First-principles data

compound  space group  system  theory  remark  result  measured
In1 Se3 Y1  P3m1  -  PBEsol on HSE06 bands + spin-orbit coupling  -  electron mobility averaged over all directions at 300 K 278.0 cm²/(V s); in-plane (basal) electron mobility at 300 K 285.1 cm²/(V s); mobility of electrons parallel to the c axis at T = 300 K 264.0 cm²/(V s); 300 K hole mobility μ$_p$, avg. over crystal directions 26.36 cm²/(V s); hole mobility in the ab plane at 300 K 35.17 cm²/(V s); μ$_h$ along c at 300 K 8.719 cm²/(V s)  -
Cu3 P1 Te4  P$\bar{4}$3m  -  PET-MAD-S 1.6 (machine-learned potential)  without LO-TO splitting  highest-frequency Γ mode without LO–TO splitting 260 cm-1  -
Sb2 Se1 Sn2 Te4  Cm  -  DFT (r2SCAN)  -  highest zone-center phonon frequency of the computed cell 145.4 cm-1; mixing energy relative to Sn$_2$Sb$_2$Se$_5$ and Sn$_2$Sb$_2$Te$_5$ in the Cm structure 14.82 meV atom⁻¹  -
Co6 Mo1 Nb1  P4/mmm  -  DFT (PBEsol)  -  elastic constant C$_{13}$ 200.7 GPa; elastic constant C$_{33}$ 351.5 GPa; elastic constant C$_{44}$ 158.8 GPa; maximum local spin moment 0.945 Bohr magnetons; Poisson's ratio (Voigt–Reuss–Hill average) 0.294; polycrystalline P-wave velocity 6.509 km/s  -
Co1 Fe1 Si2  P4/mmm  -  DFT (PBEsol)  -  K$_0$ 242 GPa  -
C1 Cd1 Hf2  R3m  at the lattice parameters of Hf$_2$CSn  DFT (PBEsol)  -  density of electronic states g(E) within roughly 0.2 eV on either side of the Fermi level 0.595 states/eV per atom; ⟨v$_F$⟩ 3.373 10⁵ m/s; orientationally averaged unscreened plasma frequency 3.794 eV; unscreened plasma energy in the basal plane 4.311 eV; bare c-axis plasma frequency ω$_p$,c 2.453 eV; directionally averaged resistivity–mean free path product 14.73 10⁻¹⁶ Ω m²  -
Ta2TiMoP4  P3m1  -  hybrid DFT (HSE06)  -  cell volume per atom 15 Å³/atom  -
Al1 As3 Ga3 P1  Pmm2  (001)-plane biaxial strain: -1.5%  GFN1-xTB (tight binding)  -  cell volume per atom 23 Å³/atom  -
In1 S1 Se1 Y1  R3m  -  DFT (r2SCAN)  -  reciprocal of the direction-averaged inverse hole effective mass 0.287 m_0  -
Br6 Cs1 V1  C2/m  at the lattice parameters of CsVCl$_6$  DFT (PBEsol)  without LO-TO splitting  highest-frequency Γ mode without LO–TO splitting 220 cm-1  -
Al1 Ga1 N5 Y3  I4mm  -  DFT (r2SCAN)  -  softest optical mode frequency at q = 0 (negative if unstable) -288.8 cm-1  -
L12 PtCu$_3$  -  at 3 GPa  LDA (VWN)  -  calculated bandgap 0.0 eV  PtCu3 (ordered L1_2, Pm-3m) at ambient pressure: band gap 0 eV (metallic, no gap)
YRhCoP2  I-4m2  on the lattice of CaRhCoP2  DFT (r2SCAN)  -  magnetic moment 0.3 μB/atom  -
Ag1 S4 Sn2 Y1  P2/m  ε_[001] = +1%, uniaxial  DFT (r2SCAN)  without LO-TO splitting  highest-frequency Γ mode without LO–TO splitting 280 cm-1  -
Ba1 Ni3 Zn2  P6/mmm  -  AM05  -  cell volume per atom 16 Å³/atom  -
CdZn5STe5  Cm  -  hybrid DFT (HSE06)  -  formation energy -0.6 eV/atom  -
As3 Bi1 Tl4  P$\bar{4}$3m  -  DFT (r2SCAN)  -  formation energy 0.1 eV/atom  -
ordered Rb$_{0.8}$Na$_{0.2}$H  R$\bar{3}$m  -  DFT (PBEsol)  -  elastic constant C$_{33}$ 27.09 GPa; elastic constant C$_{44}$ 11.36 GPa; Poisson's ratio (Voigt–Reuss–Hill average) 0.266; polycrystalline P-wave velocity 2.992 km/s; speed of sound (shear waves, polycrystal) 1.689 km/s; Debye temperature from elastic constants 195.7 K  -
In1 N1 Sn2  R$\bar{3}$m  -  MACE-MPA-0 (machine-learned potential)  -  formation energy 0.3 eV/atom  -
B2 C2 Mg1  Pnnm  at 15 GPa  MN12-L  -  calculated lowest direct band-gap energy E$_{dir}$ 2.395 eV  -
Ag2 Au1 Mn1 S4  I$\bar{4}$2m  (001)-plane biaxial strain: +1%  DFT (r2SCAN)  -  lattice parameter a 5.715 Å; lattice parameter c 10.58 Å; volumetric mass density 5.728 g/cm^3; ⟨d$_{NN}$⟩ 2.311 Å; shortest Mn–neighbor distance in the first coordination shell 2.201 Å; largest Mn–ligand distance in the first coordination shell 2.201 Å  -
L12 FePd3  Pm-3m  at 7.5 GPa  hybrid DFT (HSE06)  -  magnetic moment 1.2 μB/atom  FePd3 (Cu3Au type, Pm-3m) at ambient pressure: saturation moment per atom 1 μB (approximate value)
Ca3AlO  Pm-3m  -  DFT (r2SCAN)  -  lattice parameter a 4.821 Å; volumetric mass density 2.419 g/cm^3; ⟨d$_{NN}$⟩ 2.610 Å; Al–neighbour distance averaged over the 12 closest atoms 3.409 Å  -
Ba4Li3AgSb4  Imm2  -  PET-OMat-S+D3(BJ) (machine-learned potential)  -  softest optical mode frequency at q = 0 (negative if unstable) 51.35 cm-1  -
ordered GaP$_{0.6}$Sb$_{0.4}$  R3m  ε_[11$\bar{2}$0] = +1.6%, uniaxial  DFT (LDA)  -  ΔE vs. the undeformed cell 1.859 meV atom⁻¹; uniaxial stress (tension positive) 1.598 GPa  -
Pb6HfO8  Fm-3m  -  hybrid DFT (HSE06)  -  calculated bandgap 0.8 eV  -
Cs1 F4 Tl1 Zn1  I4mm  -  r²SCAN+SOC  -  formation energy -2.5 eV/atom  -
F6 Ni1 Zr1  Fm$\bar{3}$m  +1.5% biaxial (001) strain at constant perpendicular cell length  hybrid DFT (HSE06)  -  calculated bandgap 6.3 eV  -
Fe1 Pd1 Pt2  P4/mmm  -  r²SCAN-L  not the ground state  density of electronic states g(E) within roughly 0.2 eV on either side of the Fermi level 0.770 states/eV per atom; ⟨v$_F$⟩ 4.928 10⁵ m/s; spin polarisation near the Fermi level -23.78 %; maximum local spin moment 3.125 Bohr magnetons  -
Al1 As2 B3 P2  P3m1  -  DFT (PBEsol)  -  softest optical mode frequency at q = 0 (negative if unstable) 63.51 cm-1  -
Gd1 Ge1 O1  C2/m  -  hybrid DFT (HSE06)  -  reciprocal of the direction-averaged inverse hole effective mass 0.779 m_0; maximum local spin moment 6.942 Bohr magnetons  -
As1 Ga4 N3  P$\bar{4}$3m  -  DFT (r2SCAN)  -  cell volume per atom 14 Å³/atom  -